{"formula": "amorphous In-Zn oxide (In:Zn = 5:1)", "case": "Zn atom (bonded to 5 O at 1.92 to 2.14 Å), defect-free, quenched sample 7", "xc": "r2SCAN", "remark": "such values missed their lab check; a learned potential made the glass; the sign means little, as η is near 1", "⁶⁷Zn quadrupolar coupling constant C_Q [MHz]": -22.4, "EFG asymmetry parameter η": 0.95}
{"formula": "amorphous oxide with a metal composition of In:Ga:Zn = 1:1:4", "case": "Zn atom (bonded to 4 O; 3.56 Å from the defect) at an O vacancy with one H 3.4 Å away (charge -1; as H on metal; the missing O was bonded to 1 Ga and 2 Zn; the metals nearest to the vacant site are Zn at 1.6 Å, Zn at 1.7 Å, Zn at 2.1 Å, Zn at 2.2 Å and Zn at 3.3 Å)", "xc": "LAK on r2SCAN geometries", "remark": "such values missed their lab check; a learned potential made the glass; it may ionize in a larger cell; metals trap two of the electrons, and in HSE06 such forms are almost never as stable as charge +1; includes a lasting rearrangement of the glass", "⁶⁷Zn quadrupolar coupling constant C_Q [MHz]": 14.2}
{"formula": "amorphous gallium-zinc oxide (1:5 Ga:Zn)", "case": "Zn atom (bonded to 4 O at 1.96 to 2.04 Å) (the lower in coupling of 2 such), sample 5, generated by quenching, no defect introduced", "xc": "r2SCAN", "remark": "such values missed their lab check; a learned potential made the glass", "⁶⁷Zn quadrupolar coupling constant C_Q [MHz]": 25.4, "EFG asymmetry parameter η": 0.72}
{"formula": "amorphous gallium-zinc oxide (1:2 Ga:Zn)", "case": "Zn atom (bonded to 4 O; 3.75 Å from the defect) at an O vacancy (charge 0; the missing O was bonded to 2 Ga and 1 Zn; nearest metals Zn at 1.5 Å, Ga at 1.9 Å, Ga at 2.4 Å, Zn at 3.2 Å and Zn at 3.4 Å)", "xc": "LAK on r2SCAN geometries", "remark": "such values missed their lab check; a learned potential made the glass", "⁶⁷Zn quadrupolar coupling constant C_Q [MHz]": 32.6}
{"formula": "amorphous indium-zinc oxide (1:3 In:Zn)", "case": "Zn atom (bonded to 4 O; 3.14 Å from the defect) at interstitial H (charge -1; as H on metal; nearest metals Zn at 1.6 Å, Zn at 1.9 Å, In at 2.2 Å, Zn at 3.0 Å and Zn at 3.1 Å)", "xc": "LAK on r2SCAN geometries", "remark": "such values missed their lab check; a learned potential made the glass; usually not the lowest form at this charge", "⁶⁷Zn quadrupolar coupling constant C_Q [MHz]": 20.1}
{"formula": "amorphous InGaZnO4 quenched at 270 K/ps", "case": "Zn atom (bonded to 3 O; to 4 O without the defect; 2.15 Å from the defect) at an O vacancy with one H 3.6 Å away (charge -1; as H on metal; the missing O was bonded to 2 In and 1 Ga; the metals nearest to the vacant site are Zn at 1.5 Å, In at 1.9 Å, Zn at 2.1 Å, Zn at 2.6 Å and Ga at 3.0 Å)", "xc": "r2SCAN", "remark": "such values missed their lab check; a learned potential made the glass; metals trap two of the electrons, and in HSE06 such forms are almost never as stable as charge +1; includes a lasting rearrangement of the glass; the sign means little, as η is near 1", "⁶⁷Zn quadrupolar coupling constant C_Q [MHz]": 46.1, "EFG asymmetry parameter η": 0.97}
{"formula": "amorphous indium-zinc oxide (1:5 In:Zn)", "case": "Zn atom (bonded to 4 O; 2.44 Å from the defect) at an O vacancy holding two H (charge +2; as one H on metal and a hydroxyl; the missing O was bonded to 4 Zn; nearest metals Zn at 1.9 Å, Zn at 2.0 Å, Zn at 2.2 Å, Zn at 2.4 Å and Zn at 2.7 Å)", "xc": "HSE06 on r2SCAN geometries", "remark": "such values missed their lab check; a learned potential made the glass", "⁶⁷Zn quadrupolar coupling constant C_Q [MHz]": -30.7}
{"formula": "amorphous gallium-zinc oxide (2:1 Ga:Zn)", "case": "Zn atom (bonded to 4 O at 1.94 to 2.07 Å), sample 4, generated by quenching, no defect introduced", "xc": "HSE06 on r2SCAN geometries", "remark": "such values missed their lab check; a learned potential made the glass", "⁶⁷Zn quadrupolar coupling constant C_Q [MHz]": 25.6}
{"formula": "amorphous gallium-zinc oxide (1:1 Ga:Zn)", "case": "Zn atom (bonded to 4 O; 3.76 Å from the defect) at interstitial H (charge +1; as a hydroxyl; nearest metals Zn at 2.5 Å, Ga at 2.5 Å, Zn at 2.5 Å, Zn at 2.6 Å and Ga at 2.8 Å)", "xc": "LAK on r2SCAN geometries", "remark": "such values missed their lab check; a learned potential made the glass; includes a lasting rearrangement of the glass", "⁶⁷Zn quadrupolar coupling constant C_Q [MHz]": -18.0}
{"formula": "amorphous In-Zn oxide (In:Zn = 1:2)", "case": "Zn atom (bonded to 6 O at 2.00 to 2.36 Å), defect-free, quenched sample 3", "xc": "HSE06 on r2SCAN geometries", "remark": "such values missed their lab check; a learned potential made the glass; the sign means little, as η is near 1", "⁶⁷Zn quadrupolar coupling constant C_Q [MHz]": 10.3}
{"formula": "amorphous oxide with a metal composition of In:Ga:Zn = 2:3:1", "case": "Zn atom (bonded to 4 O; 2.67 Å from the defect) at interstitial H (charge +1; as a hydroxyl; nearest metals Ga at 2.5 Å, In at 2.6 Å, Zn at 2.7 Å, In at 2.8 Å and Ga at 2.8 Å)", "xc": "LAK on r2SCAN geometries", "remark": "such values missed their lab check; a learned potential made the glass", "⁶⁷Zn quadrupolar coupling constant C_Q [MHz]": 46.2}
{"formula": "amorphous gallium-zinc oxide (5:1 Ga:Zn)", "case": "Zn atom (bonded to 4 O; 2.52 Å from the defect) at interstitial H (charge +1; as a hydroxyl; nearest metals Ga at 2.4 Å, Zn at 2.5 Å, Ga at 3.0 Å, Ga at 3.1 Å and Ga at 3.2 Å)", "xc": "HSE06 on r2SCAN geometries", "remark": "such values missed their lab check; a learned potential made the glass", "⁶⁷Zn quadrupolar coupling constant C_Q [MHz]": 22.6}
{"formula": "amorphous oxide with a metal composition of In:Ga:Zn = 1:3:6", "case": "Zn atom (neighbours O at 2.01, 2.01 and 2.02 Å; H at 1.75 Å; nearest metal Ga at 2.86 Å; 1.75 Å from the defect) at an O vacancy holding two H (charge 0; as two H on metals; the missing O was bonded to 1 Ga and 3 Zn; nearest metals Ga at 1.6 Å, Zn at 2.1 Å, Zn at 2.2 Å, Zn at 2.7 Å and Zn at 3.4 Å)", "xc": "r2SCAN", "remark": "such values missed their lab check; a learned potential made the glass", "⁶⁷Zn quadrupolar coupling constant C_Q [MHz]": 44.8, "EFG asymmetry parameter η": 0.13}
{"formula": "amorphous oxide with a metal composition of In:Ga:Zn = 5:1:6", "case": "Zn atom (bonded to 4 O; 2.77 Å from the defect) at an O vacancy with one H 2.6 Å away (charge -1; as H on metal; the missing O was bonded to 2 In and 2 Zn; the metals nearest to the vacant site are In at 1.6 Å, In at 1.9 Å, Zn at 2.6 Å, Zn at 2.7 Å and Zn at 2.9 Å)", "xc": "r2SCAN", "remark": "such values missed their lab check; a learned potential made the glass; it may ionize in a larger cell; metals trap two of the electrons, and in HSE06 such forms are almost never as stable as charge +1; the sign means little, as η is near 1", "⁶⁷Zn quadrupolar coupling constant C_Q [MHz]": 26.2, "EFG asymmetry parameter η": 0.98}
{"formula": "amorphous oxide with a metal composition of In:Ga:Zn = 2:1:2", "case": "Zn atom (bonded to 4 O; 2.80 Å from the defect) at an O vacancy holding one H (charge -1; as H on metal; the missing O was bonded to 1 Ga and 3 Zn; nearest metals Zn at 1.7 Å, Ga at 2.1 Å, Zn at 2.5 Å, Zn at 2.8 Å and In at 2.8 Å)", "xc": "HSE06 on r2SCAN geometries", "remark": "such values missed their lab check; a learned potential made the glass; it may ionize in a larger cell; metals trap two of the electrons, and in HSE06 such forms are almost never as stable as charge +1", "⁶⁷Zn quadrupolar coupling constant C_Q [MHz]": -23.9}
{"formula": "amorphous oxide with a metal composition of In:Ga:Zn = 2:1:3", "case": "Zn atom (bonded to 4 O at 1.92 to 1.99 Å), sample 6, generated by quenching, no defect introduced", "xc": "HSE06 on r2SCAN geometries", "remark": "such values missed their lab check; a learned potential made the glass", "⁶⁷Zn quadrupolar coupling constant C_Q [MHz]": 11.8}
{"formula": "amorphous indium-zinc oxide (2:1 In:Zn)", "case": "Zn atom (bonded to 4 O; 3.56 Å from the defect) at an O vacancy (charge 0; the missing O was bonded to 2 In and 1 Zn; nearest metals In at 1.5 Å, In at 1.9 Å, Zn at 2.1 Å, Zn at 3.6 Å and In at 3.6 Å)", "xc": "HSE06 on r2SCAN geometries", "remark": "such values missed their lab check; a learned potential made the glass; includes a lasting rearrangement of the glass", "⁶⁷Zn quadrupolar coupling constant C_Q [MHz]": 29.6}
{"formula": "amorphous oxide with a metal composition of In:Ga:Zn = 3:2:1", "case": "Zn atom (bonded to 4 O at 1.90 to 2.03 Å), sample 8, generated by quenching, no defect introduced", "xc": "HSE06 on r2SCAN geometries", "remark": "such values missed their lab check; a learned potential made the glass", "⁶⁷Zn quadrupolar coupling constant C_Q [MHz]": -23.5}